Computed values

formula  symmetry  system  functional  avg. 1NN radial relaxation around the defect (+ outward, − inward) [angstrom]  maximum displacement of a host atom from its unrelaxed position [angstrom]
Pt₂YCa  P4/mmm  neutral Pt on the Ca site, calculated in a cell of 32 atoms  DFT (r2SCAN)  -0.094  0.171
ordered Cd₀.₆Zn₀.₄S₀.₄Te₀.₆  Cm  neutral missing S atom (next to 3 Cd and 1 Zn), calculated in a cell of 30 atoms  DFT (r2SCAN)  -0.226  0.746
ordered CaAuP₀.₅Sb₀.₅  P3m1  neutral missing P atom, calculated in a cell of 24 atoms  DFT (r2SCAN)  0.063  0.066
AlPdSrBa  R3m  neutral missing Pd atom, calculated in a cell of 28 atoms  DFT (r2SCAN)  0.198  0.198
Rh₂Sc₃Mg₃  P-62m  neutral Sc on the Mg site, calculated in a cell of 24 atoms  DFT (r2SCAN)  0.013  0.105
Mg3Y3AgCuZn  P-6  neutral Cu-on-Mg antisite, 27-atom cell  DFT (r2SCAN)  -0.071  0.161
GaTi₄SiC₂  P-6m2  neutral Si on the C site, calculated in a cell of 32 atoms  DFT (r2SCAN)  0.173  0.192
InAlPSb  P1  neutral Al vacancy (site 4 of 4), 32-atom cell  DFT (r2SCAN)  -0.274  1.286
Ga₆Fe₆Hf  Immm  neutral missing Ga atom (site 1 of 3), calculated in a cell of 26 atoms  DFT (r2SCAN)  -0.052  0.514
AlV₃C₂  P6₃/mmc  neutral vanadium on the Al site, calculated in a cell of 48 atoms  DFT (r2SCAN)  0.001  0.029
ordered Cd₀.₄Zn₀.₆Se  R3m  neutral missing Se atom (site 4 of 5), calculated in a cell of 40 atoms  hybrid DFT (HSE06)  -0.279  0.523
ordered Ta₁.₇₅Nb₀.₂₅N  P3m1  neutral missing Ta atom (site 5 of 7), calculated in a cell of 48 atoms  DFT (r2SCAN)  0.030  0.076
FeTl₃Cl₅  Fmmm  neutral missing Tl atom (14-fold site), calculated in a cell of 36 atoms  DFT-PBEsol  0.045  0.341
ordered MoSe₁.₅Te₀.₅  Pm  neutral missing Se atom (site 1 of 3), calculated in a cell of 24 atoms  r2SCAN+D3(BJ)  -0.025  0.121
Mn₃B₂  P4/mbm  neutral missing Mn atom (4-fold site), calculated in a cell of 40 atoms  DFT (r2SCAN)  0.054  0.099
Al₃CrHf₃Ge₂  P31m  neutral missing Al atom, calculated in a cell of 27 atoms  DFT-PBEsol  -0.092  0.185
NbCs₂Cl₄I₂  I4/mmm  neutral missing Nb atom, calculated in a cell of 36 atoms  DFT (r2SCAN)  0.487  0.487
Sn₂CaS₄  Ama2  neutral Sn on the S site (4-fold site), calculated in a cell of 28 atoms  hybrid DFT (HSE06)  0.401  1.259
CoFe₆  R-3m  neutral missing Fe atom (next to 8 Fe), calculated in a cell of 28 atoms  DFT-PBEsol  -0.074  0.090
In₅Pt  I4/mcm  neutral missing In atom (9-fold site), calculated in a cell of 24 atoms  DFT (r2SCAN)  -0.093  0.462
Pd6CuIn5  C2/m  neutral Cu-on-In antisite (site 3 of 3), 24-atom cell  DFT (r2SCAN)  -0.022  0.073
double perovskite NiMnSm₂O₆  -  neutral Ni on the Mn site, calculated in a cell of 40 atoms  DFT-PBEsol  0.028  0.042
MoMg₃N₄  C2/m  neutral missing Mg atom (site 2 of 2), calculated in a cell of 48 atoms  DFT (r2SCAN)  0.100  0.172
Zn₇S₆Se  Cm  neutral missing Zn atom (site 3 of 7), calculated in a cell of 28 atoms  DFT (r2SCAN)  -0.028  0.105